{"formula": "La2Be2GeSi", "sg": "P63mc", "xc": "PBEsol, Reuss's bound at 300 K", "PBEsol Reuss bulk modulus K_R at 300 K [GPa]": 78.9}
{"formula": "Fe9BeAl17", "sg": "I4mm", "xc": "PBEsol, Reuss's bound at 300 K", "PBEsol Reuss bulk modulus K_R at 300 K [GPa]": 147.9}